First-principles data

| formula | case | theory | e²qQ/h for ⁶⁹Ga [MHz] | local spin population from Voronoi analysis [electrons] |
|---|---|---|---|---|
| gallium(III) nitride | Ca–Ca complex (Ca_{Ga}–Ca_{Ga}), charge -1, spin 1/2, about Cs symmetry, nucleus: Ga with 4 N at 1.91 to 1.94 Å, 1.91 Å from the atom with the most spin, mean of 2 alike | DD-PBE0 on HSE06 geometries | 11.9 | -0.005 |